Computed values

Compound & Space group & System & Method & Remark & Substitution energy E_sub [eV] \\
\hline
Mo4AlGeC2 & P-6m2 & Pb substituting for Ge, 1 in 4 & rSCAN & doubtful: it includes the strain energy of another functional's geometry & 1.55 \\
Mo2ReS8Zr & Pmm2, No. 25 & substitutional Bi impurity at the Mo site (Bi_Mo) (site 2 of 2), 1 in 4 & r²SCAN+D3(BJ) & - & 4.28 \\
ζ′-Au5Sn & - & substitutional Nb impurity at the Au site (Nb_Au) (next to 10 Au and 2 Sn), 1 in 20 & DFT-HSE06 & - & 0.48 \\
NiAs-type AlP & P63/mmc, No. 194 & substitutional Se impurity at the P site (Se_P), 1 in 18 & r²SCAN+D3(BJ) & doubtful: it includes the strain energy of another functional's geometry & -0.81 \\
Pt2Si & I4/mmm, No. 139 & substitutional Mn impurity at the Si site (Mn_Si), 1 in 8 & r²SCAN+rVV10 & doubtful: the cell's symmetry or starting geometry may have kept it from a lower structure & 1.05 \\
La3Pt9ZnB2 & P-3m1 & C substituting for B, 1 in 4 & MACE-MPA-0 (machine-learned potential) & - & 2.48 \\
As3HSr5 & P63/mcm, No. 193 & substitutional S impurity at the As site (S_As), 1 in 12 & DFT-r2SCAN & - & -0.23 \\
Nb5Si3 & Fmmm, No. 69 & substitutional vanadium impurity at the Nb site (4-fold site), 1 in 20 & DFT-PBEsol & - & 0.02 \\